Computed values

Calculations on orthorhombic Al$_{6}$FeCr$_{4}$ [Immm, no. 71] with mBEEF (remark: not the ground state; doubtful: it includes the strain energy of another functional's geometry) yield an alloy formation enthalpy from the Immm parent compounds Fe$_{5}$Al$_{6}$ and Cr$_{5}$Al$_{6}$ of -4.317 meV per atom.